{"formula": "Ni3P2", "sg": "#115", "xc": "r²SCAN+rVV10", "DOS within ~0.2 eV of EF [states/eV per atom]": 0.705}
{"formula": "NiPt6In", "sg": "#123", "xc": "DFT (PBEsol)", "DOS within ~0.2 eV of EF [states/eV per atom]": 1.236}
{"formula": "NiFe3O6", "sg": "#65", "case": "-1.5% [001] uniaxial strain", "xc": "DFT (r2SCAN)", "DOS within ~0.2 eV of EF [states/eV per atom]": 0.183, "spin polarisation in the vicinity of the Fermi level [%]": -40.16, "largest local spin magnetic moment μ_spin [μ_B]": 3.894, "strain energy Es [meV atom⁻¹]": 2.025, "uniaxial stress (tension positive) [GPa]": -4.100}
{"formula": "Pt2NiSn", "sg": "P4/mmm", "xc": "WC", "DOS within ~0.2 eV of EF [states/eV per atom]": 0.396, "mean magnitude of the group velocity on the Fermi surface [10⁵ m/s]": 2.365}
{"formula": "W4Cr3", "sg": "#166", "xc": "hybrid DFT (HSE06)", "DOS within ~0.2 eV of EF [states/eV per atom]": 0.386}
{"formula": "rock-salt GaTe", "sg": "Fm-3m", "xc": "WC", "DOS within ~0.2 eV of EF [states/eV per atom]": 0.399, "mean magnitude of the group velocity on the Fermi surface [10⁵ m/s]": 11.48}
{"formula": "Fe5Al3", "sg": "#65", "case": "-0.75% [001] uniaxial strain", "xc": "BEEF-vdW", "DOS within ~0.2 eV of EF [states/eV per atom]": 1.175, "spin polarisation in the vicinity of the Fermi level [%]": -60.52, "largest local spin magnetic moment μ_spin [μ_B]": 2.491}
{"formula": "Hg7Al", "sg": "Fm-3m", "xc": "hybrid DFT (HSE06)", "DOS within ~0.2 eV of EF [states/eV per atom]": 0.283}
{"formula": "Hf2Nb3Te4", "sg": "#8", "case": "+2.4% [001]/[010] shear strain", "xc": "hybrid DFT (HSE06)", "DOS within ~0.2 eV of EF [states/eV per atom]": 0.316}
{"formula": "Co3Bi", "sg": "#139", "xc": "LDA+SOC", "DOS within ~0.2 eV of EF [states/eV per atom]": 1.384, "largest local spin magnetic moment μ_spin [μ_B]": 1.274, "largest orbital moment magnitude on any atom [μ_B]": 0.127}
{"formula": "SrMgNi2Si2", "sg": "P-3m1", "case": "on the lattice of SrMgPt2Si2", "xc": "OFR2", "DOS within ~0.2 eV of EF [states/eV per atom]": 0.484}
{"formula": "NaTlAs", "sg": "#12", "xc": "DFT (r2SCAN)", "DOS within ~0.2 eV of EF [states/eV per atom]": 0.336}
{"formula": "Ag2Sb2SeS5", "sg": "#8", "case": "at 6 GPa", "xc": "LAK", "DOS within ~0.2 eV of EF [states/eV per atom]": 0.493}
{"formula": "Pb2Si2CGe3", "sg": "#35", "case": "using the Sn2Si2CGe3 cell parameters", "xc": "DFT (LDA)", "DOS within ~0.2 eV of EF [states/eV per atom]": 0.252}
{"formula": "CsLaPb2O6", "sg": "#123", "xc": "vdW-DF-cx", "DOS within ~0.2 eV of EF [states/eV per atom]": 0.263}
{"formula": "CoPt6Ni", "sg": "#123", "xc": "HISS", "DOS within ~0.2 eV of EF [states/eV per atom]": 0.469, "spin polarisation in the vicinity of the Fermi level [%]": 7.74, "largest local spin magnetic moment μ_spin [μ_B]": 2.532}